Task: estimate the DFT-HSE06 result for vanadium on the silicon site complexed with a silicon vacancy in 4H-SiC in P6₃mc (lowest-energy configuration for each charge state) (remark: the spin is unsure; not checked against measurements).
Answer: charge-state -2 relaxation volume, Fermi level pinned to the valence band edge 4.6 Å^3, relaxation volume for q = -2, EF at the CBM 3.9 Å^3, biaxial strain coefficient of the formation energy ((001) plane, tensile strain positive) in charge state -2, Fermi energy at the valence-band maximum -139 meV/%, strain derivative of the defect formation energy for uniaxial stress along [100] (tensile strain positive), charge state -2, EF at the VBM, minimum over defect orientations -76 meV/% and strain coefficient of the formation energy (tension positive) for uniaxial loading along [100] with free lateral relaxation, most positive over orientations, charge -2, Fermi level at EV -30 meV/%